Calculated properties

substitutional zinc on an molybdenum site in a-Mo2C, mean over sites; r²SCAN (remark: not checked against measurements; a learned potential made the glass; sites were chosen for an easy hop of the host's atom); binding energy to a neighbouring Mo vacancy (positive if they attract) 0.24 eV